Simulation summary

- 4H-RbNbO3, C2221, zero stress: r2SCAN+rVV10 (remark: not checked against measurements; the 4H hexagonal cell's phonons weren't tested) avg. bond distance for Rb 3.009 Å, ECN of Rb 11.7, avg. bond distance for Nb 1.953 Å, ECN of Nb 4.9